We ran r2SCAN+rVV10 on NbPt2Se2STe3 in Cm and found that its mean Se–neighbor distance (3 nearest neighbors) is 2.557 Å and its mean S–neighbor distance (3 nearest neighbors) is 2.451 Å.

When Cl substituting for N (site 3 of 3) in Y2C3N6 in C2/m (4.17% Cl) is calculated with HSE06, the calculated largest energy gap near the Fermi level is 3.696 eV and the calculated occupied-unoccupied gap is 3.696 eV.

We ran PBEsol on a neutral platinum-site vacancy (site 1 of 4) in Fe₂Pt₉Ag in P4/mmm (48-atom simulation cell) and found that its electronic density of states near the Fermi level (within about 0.4 eV) is 0.917 states/eV per atom, its DOS spin polarization near EF is -20.05 %, its total spin magnetic moment of the cell is 33.39 Bohr magnetons and its highest spin magnetic moment among all atomic sites is 3.244 Bohr magnetons.

When Co₃Pd₂ in P6₃/mmc is calculated with r2SCAN, the length of lattice vector a is 2.637 Å and the cell length c is 21.05 Å.

We ran PBEsol on the (110) surface of CaY₂Cu in P4/mmm (7.4-Å-thick slab) and found that its workfunction is 2.97 eV.

When the (112̄0) surface of KPF₆ in R3̄ (14.6-Å-thick slab) is calculated with r2SCAN, the ionization energy is 9.69 eV.

We ran PBEsol on the (101̄0) surface of U₄ReOsAl₆ in P3̄m1 (4.5-Å-thick slab) and found that its mean NN distance is 2.582 Å, its film thickness (nucleus to nucleus) is 2.929 Å and its shortest interatomic contact is 2.467 Å.

We ran PBEsol on Ba₄AgAs in P2/m and found that its calculated E_gap is 0.00 eV.

When Zr substituting for Hf in HfCo2Al in Fm-3m (1 in 8) is calculated with PBEsol, the electronic density of states near the Fermi level (within about 0.4 eV) is 0.552 states/eV per atom, the DOS spin polarization near EF is 32.63 %, the total spin magnetic moment of the cell is 7.751 Bohr magnetons and the highest spin magnetic moment among all atomic sites is 0.564 Bohr magnetons.

We ran PBEsol on a neutral silicon-site vacancy in LaCu₆Si₂ in P4/mmm (36-atom simulation cell) and found that its electronic density of states near the Fermi level (within about 0.4 eV) is 0.382 states/eV per atom.

When antimony on the selenium site (site 2 of 2) in ordered ZnSe₀.₅Te₀.₅ in Pmm2 (1/6 substitution) is calculated with r2SCAN (remark: doubtful), the substitution energy E_sub is 2.30 eV.

When boron on the carbon site in Sn₂Ge₃C in P3m1 (1/4 substitution) is calculated with LAK, the electronic density of states near the Fermi level (within about 0.4 eV) is 0.107 states/eV per atom.

We ran HSE06 on the (101̄0) surface of MnNiSe₂ in P3̄m1 (12.6-Å-thick slab) (remark: doubtful) and found that its net magnetic moment μ is 0.75 Bohr magnetons per atom.

When a neutral lanthanum-site vacancy in LaTiO₃ in P1̄ (30-atom simulation cell) is calculated with HISS+SOC, the electronic density of states near the Fermi level (within about 0.4 eV) is 0.112 states/eV per atom.

When Fe₂NiB₂ in P4/mbm is calculated with PBEsol, the electronic density of states near the Fermi level (within about 0.4 eV) is 0.806 states/eV per atom, the DOS spin polarization near EF is -15.90 % and the highest spin magnetic moment among all atomic sites is 1.454 Bohr magnetons.

We ran PBEsol on the (110) surface of SnTe₃ in P4/mmm (12.6-Å-thick slab) (remark: doubtful) and found that its workfunction is 4.43 eV.

We ran PBEsol on a neutral silicon-site vacancy (site 2 of 7) in GeSi₅ in C222 (48-site supercell, μ_Si at the Si-rich limit) (remark: doubtful: it relaxed to a cell whose proportions differ from the given one's by over 8%) and found that its defect formation enthalpy ΔHf is 3.25 eV.

We ran r2SCAN+rVV10 on a sheet of Ca2PbBr6 and found that its CBM depth below vacuum is 3.34 eV.

We ran r2SCAN on the (112̄0) surface of Sc₄InSnC₂ in P6̄m2 (5.0-Å-thick slab) and found that its specific surface energy is 1.57 J/m².

We ran HSE06 on gold on the palladium site (next to 4 Ag, 2 La and 6 Pd) in LaPd₅Ag₂ in C2/m (1/20 substitution) (remark: doubtful: the average over energy may be far from the value at the Fermi level itself, and can even change the other way) and found that its electronic density of states near the Fermi level (within about 0.4 eV) is 0.170 states/eV per atom.

When Sc₄AsTe₂Se₂ in C2/m is calculated with PET-OMAD-S (machine-learned potential), the volume is 23.6 Å^3/atom.

When LaYNiCu in F4̄3m is calculated with PET-OMat-S (machine-learned potential), the lowest ω_opt(Γ) (< 0 if imaginary) is 50.88 cm⁻¹.

We ran LAK on the (010) surface of SiSn in Pnnm (12.7 Å film, hydrogen-capped) and found that its calculated min. direct gap is 1.441 eV.

When SrV2O5 in P21/m is calculated with SCAN+rVV10, the highest spin magnetic moment among all atomic sites is 0.985 Bohr magnetons.